## Ca4As2HBr (R-3m, rhombohedral), on the lattice of Sr4As2HBr
r2SCAN results
average nearest-neighbor distance: 3.060 Å
mean distance between the calcium site and the 6 closest atoms: 3.134 Å

## HfTiSe6 (Pm, monoclinic), on the lattice of HfTiS6
r²SCAN+D3(BJ) results
average nearest-neighbor distance: 2.518 Å
average distance from the Se site to its first coordination shell: 2.592 Å

## Ag2CuSiSSe3 (Cm), on the lattice of Ag2CdSiSSe3
r2SCAN results
average nearest-neighbor distance: 2.367 Å
mean distance between the copper site and the 4 closest atoms: 2.502 Å

## NaLi2LaBi2 (P-3m1, trigonal), on the lattice of NaLi2LaSb2
r2SCAN results
average nearest-neighbor distance: 2.935 Å
mean distance between the bismuth site and the 10 closest atoms: 3.152 Å

## zinc-blende GaN, +2.25% uniaxial strain along [111], other dimensions held
r2SCAN results
average nearest-neighbor distance: 1.962 Å
shortest Ga–X distance (X in the first shell): 1.962 Å
longest Ga–neighbour distance in the first coordination sphere: 1.980 Å

## CsKIn2O2 (Cm, monoclinic), +3.6% shear strain between [001] and [010]
HSE06 results
average nearest-neighbor distance: 2.421 Å
shortest In–X distance (X in the first shell): 2.184 Å
longest In–neighbour distance in the first coordination sphere: 2.316 Å

## SrCo2P2 (P3221, trigonal), on the lattice of SrIr2P2
r2SCAN results
average nearest-neighbor distance: 2.427 Å
mean distance between the cobalt site and the 4 closest atoms: 2.319 Å

## SnSi3 (Pmmn, orthorhombic), on the lattice of GeSi3
r2SCAN results
average nearest-neighbor distance: 2.312 Å
mean distance between the tin site and the 4 closest atoms: 2.482 Å

## NaBrF2 (P63/mmc, hexagonal), -1.5% uniaxial strain along [0001], other dimensions held
r2SCAN results
average nearest-neighbor distance: 2.079 Å
shortest Br–X distance (X in the first shell): 1.986 Å
longest Br–neighbour distance in the first coordination sphere: 1.986 Å

## Cs5H3F2 (C2/m, monoclinic), +2.4% biaxial strain in the (001) plane, other dimensions held
r2SCAN results
average nearest-neighbor distance: 3.077 Å
shortest Cs–X distance (X in the first shell): 3.035 Å
longest Cs–neighbour distance in the first coordination sphere: 3.218 Å

## Mg4HgS2Se3 (R3m), +1.2% shear strain between [11-20] and [0001]
HSE06 results
average nearest-neighbor distance: 2.515 Å
shortest Se–X distance (X in the first shell): 2.551 Å
longest Se–neighbour distance in the first coordination sphere: 2.648 Å

## 4H-ZnS (P63mc, hexagonal), +2% uniaxial strain along [11-20], other dimensions held
r2SCAN results
average nearest-neighbor distance: 2.345 Å
shortest Zn–X distance (X in the first shell): 2.344 Å
longest Zn–neighbour distance in the first coordination sphere: 2.354 Å

## AgIn2PS2 (I-4m2), on the lattice of AgIn2AsS2
r2SCAN results
average nearest-neighbor distance: 2.548 Å
mean distance between the phosphorus site and the 4 closest atoms: 2.561 Å

## ZrS2 (P63mc, hexagonal), on the lattice of SnS2
r²SCAN+D3(BJ) results
average nearest-neighbor distance: 2.561 Å
mean distance between the zirconium site and the 6 closest atoms: 2.561 Å

## SeO2 (P42/mbc), -3% biaxial strain in the (001) plane, other dimensions held
r²SCAN+D3(BJ) results
average nearest-neighbor distance: 1.688 Å
shortest Se–X distance (X in the first shell): 1.631 Å
longest Se–neighbour distance in the first coordination sphere: 1.803 Å

## BaLaS2F (P4/nmm, tetragonal), +1% biaxial strain in the (100) plane, other dimensions held
HSE06 results
average nearest-neighbor distance: 2.701 Å
shortest La–X distance (X in the first shell): 2.601 Å
longest La–neighbour distance in the first coordination sphere: 2.601 Å

## K2NaLiZn2Se4 (C222), on the lattice of K2NaLiZn2Te4
r2SCAN results
average nearest-neighbor distance: 2.839 Å
mean distance between the selenium site and the 4 closest atoms: 2.648 Å

## ZrZnAl2 (P4/mmm), on the lattice of ZrAuAl2
r2SCAN results
average nearest-neighbor distance: 2.886 Å
mean distance between the zinc site and the 12 closest atoms: 2.909 Å

## V2PtSi2 (Immm, orthorhombic), on the lattice of V2NiSi2
r2SCAN results
average nearest-neighbor distance: 2.310 Å
mean distance between the platinum site and the 4 closest atoms: 2.253 Å

## ScPdSn (F-43m, cubic), on the lattice of ScNiSn
r2SCAN results
average nearest-neighbor distance: 2.658 Å
mean distance between the palladium site and the 8 closest atoms: 2.658 Å

## Ba3Hf2O7 (I4/mmm, tetragonal), +1.5% biaxial strain in the (100) plane, other dimensions held
r2SCAN results
average nearest-neighbor distance: 2.280 Å
shortest Ba–X distance (X in the first shell): 2.743 Å
longest Ba–neighbour distance in the first coordination sphere: 2.993 Å

## ZrMoN (P4/nmm), +1% uniaxial strain along [110], other dimensions held
r2SCAN results
average nearest-neighbor distance: 2.220 Å
shortest Mo–X distance (X in the first shell): 2.193 Å
longest Mo–neighbour distance in the first coordination sphere: 2.193 Å

## Zn7Se4S2Te (Cm, monoclinic), +1.8% shear strain between [001] and [010]
HSE06 results
average nearest-neighbor distance: 2.414 Å
shortest Zn–X distance (X in the first shell): 2.346 Å
longest Zn–neighbour distance in the first coordination sphere: 2.636 Å

## PbCdSnS3 (P3m1, trigonal), +1.5% biaxial strain in the (0001) plane, other dimensions held
HSE06 results
average nearest-neighbor distance: 2.825 Å
shortest S–X distance (X in the first shell): 2.713 Å
longest S–neighbour distance in the first coordination sphere: 3.081 Å